Task: estimate the GGA-PBEsol result for the band of the O-H stretch of weakly hydrogen-bonded OH bonded to Al and Si (one mode per cell) at the reacting site after the step O-SiMe3* + AlMe2(OiPr) → O-AlMe(OiPr)* + SiMe4 (earlier: SiMe3(NMe2) binds at O-H and loses NMe2 as HNMe2) on Q³ α-cristobalite SiO2(101) surface (4.9 SiOH nm⁻²) (simulation cell of 1.6 nm²) (remark: such values missed their lab check in r2SCAN+rVV10; the product may have lower forms).
Answer: harmonic frequency 3425 cm^-1

Q: What does GGA-PBEsol give for a pair made of a molybdenum-on-tungsten substitution and a phosphorus-on-selenium substitution in 2H-WSe2 (P63/mmc, hexagonal) (2H polytype, at the measured lattice, charge 0, Cs symmetry, local vibrational mode: the 3rd highest of 3, mainly a stretch of W-P)?
A: The harmonic vibrational frequency is 344 cm^-1.

Q: What does r2SCAN+rVV10 give for a gain peak (mostly the O-H stretch of hydrogen-bonded OH bonded to Ga and In; the lower in wavenumber of 2 such) in the infrared difference spectrum (after less before, reacting groups only, field normal to the surface, 20 cm-1 line width) of the step O-H* + MoO2Cl2 → O-MoO2Cl* + HCl on amorphous InGaZnO4 with 6.9 OH per nm² (1.2 nm² cell) (remark: such values missed their lab check in r2SCAN+rVV10; one small patch, and a learned potential made the glass; the product may have lower forms)?
A: The harmonic frequency is 3275 cm^-1.

Task: estimate the HSE06 at r2SCAN's lattice result for a magnesium-on-gallium substitution in GaN (charge -1, C3v symmetry, local vibrational mode: the 2nd highest of 2, in a phonon gap) (remark: its lab check passed, but had no case like this).
Answer: harmonic vibrational frequency 366 cm^-1

Task: estimate the GGA-PBEsol result for the band of the bend of OH bonded to two Hf (the 2nd highest in wavenumber of 3 such; 3 modes per cell) at the reacting site before the step O-H* + MoO2Cl2 → O-MoO2Cl* + HCl on hydroxylated monoclinic HfO2(001), with 7.6 bridging OH per nm² (1.1 nm² cell) (remark: such values missed their lab check in r2SCAN+rVV10).
Answer: harmonic band position averaged over modes with intensities as weights 663 cm^-1

Q: What does rev-vdW-DF2 give for the band of the twist of NH2 bonded to Al and Hf (mixed with the wag of NH2 bonded to Al and Hf; one mode per cell) at the reacting site before the step N-H* + N-Hf(NH2)3* → (N)2Hf(NH2)2* + NH3 (earlier: HfCl4 binds at N-H and loses Cl as HCl, then NH3 replaces the grafted group's Cl with NH2, releasing HCl (three times)) on AlN(10-10), with one NH2 on each top Al and one H on each top N (0.9 nm² cell)?
A: The harmonic frequency is 808 cm^-1.

Task: estimate the GGA-PBEsol result for the band of the rock of CH3 bonded to N (the 2nd highest in wavenumber of 4 such; one mode per cell) at the reacting site after the step SiMe3(NMe2) → SiMe3* + NMe2* on clean (100) surface of copper (simulation cell of 1.0 nm²) (remark: such values missed their lab check in r2SCAN+rVV10; the product may have lower forms).
Answer: harmonic frequency 1088 cm^-1

Task: estimate the r2SCAN+rVV10 result for the band of the O-H stretch of OH bonded to three La (2 modes per cell) at the reacting site before the step O-H* + SiMe3(NMe2) → O-SiMe3* + HNMe2 on La2O3(0001) (hexagonal, hydroxylated, 10.0 OH/nm²) (simulation cell of 1.2 nm²) (remark: such values missed their lab check in r2SCAN+rVV10; one of several forms of this termination).
Answer: harmonic band position averaged over modes with intensities as weights 3807 cm^-1, anharmonic wavenumber ν̃_anh (Morse approximation) 3620 cm^-1 and harmonic vibrational frequency upon H-to-D isotopic substitution 2772 cm^-1

Q: What does r²SCAN give for a pair made of substitutional tin and a hydrogen interstitial defect in Ge (at the measured lattice, charge -1, C3v symmetry, local vibrational mode: the highest of 2, mainly a stretch of Ge-H) (remark: the cell may be too small)?
A: The harmonic vibrational frequency is 1424 cm^-1, the ω_harm (64-site cell, 1 k-point) is 1468 cm^-1 and the harmonic frequency with the defect's H replaced by D is 1011 cm^-1.

Q: What does rev-vdW-DF2 give for the band of the antisymmetric Ru-C stretch of CH bonded to two C and Ru (mixed with the skeletal bend at CH bonded to two C and Ru; 2 modes per cell) at the reacting site after the step RuCp2 → Ru(C5H5)* + C5H5* on Ru(0001) with a (2×2) O adlayer at quarter-monolayer coverage in hcp hollows (simulation cell of 1.0 nm²) (remark: such values missed their lab check in r2SCAN+rVV10; another conformer than in r2SCAN+rVV10; the product may have lower forms)?
A: The harmonic band position averaged over modes with intensities as weights is 370 cm^-1.

Q: What does HSE06 at r2SCAN's lattice give for a pair made of a tin-on-germanium substitution and a fluorine interstitial defect in zinc-blende SiGe (an ordered alloy, charge +1, C1 but nearly Cs symmetry, local vibrational mode: the 3rd highest of 5 found about its light atoms, mostly of atoms other than the defect's F) (remark: the defect has a further local mode, which wasn't calculated)?
A: The ω_harm (64-site cell, 1 k-point) is 431 cm^-1.

Q: What does rev-vdW-DF2 give for the band of the C-H stretch of CH bonded to three C (16 modes per cell) on diamond(100)-(2×1), with one H on each dimer atom (simulation cell of 1.0 nm²)?
A: The harmonic band position averaged over modes with intensities as weights is 2936 cm^-1.

Q: What does GGA-PBEsol give for the band of the antisymmetric N-C stretch of CH3 bonded to N (mixed with the rock of CH3 bonded to N; the higher in wavenumber of 2 such; one mode per cell) at the reacting site after the step SiMe3* → SiMe2* + Me* (earlier: SiMe3(NMe2) dissociates at its bond to NMe2) on bare Ir(111) (1.0 nm² cell) (remark: such values missed their lab check in r2SCAN+rVV10; the product may have lower forms)?
A: The harmonic frequency is 1126 cm^-1.

Task: estimate the r²SCAN result for Be on In's site next to Si on In's site in zinc-blende InP (F-43m) (charge 0, Cs symmetry, local vibrational mode: the 6th highest of 12 found about its light atoms) (remark: further local modes may be missing; the cell may be too small).
Answer: harmonic vibrational frequency 363 cm^-1 and harmonic frequency with the defect's ²⁸Si replaced by ³⁰Si 362 cm^-1

Q: What does r²SCAN give for N on S's site next to Nb on W's site in 2H-WS2 (P63/mmc) (2H polytype, at the measured lattice, charge 0, Cs symmetry, local vibrational mode: the 5th highest of 5, mostly of atoms other than the defect's N, in a phonon gap) (remark: its lab check passed, but had no case like this)?
A: The harmonic vibrational frequency is 206 cm^-1.

Q: What does PBEsol at r2SCAN's lattice give for a pair made of a lanthanum-on-zirconium substitution and a hydrogen interstitial defect in ZrSiO4 (I41/amd, tetragonal) (charge 0, C1 symmetry, local vibrational mode: the 2nd highest of 4, a bend or wag of H across its bond to O)?
A: The ω_harm (96-site cell, 1 k-point) is 1247 cm^-1.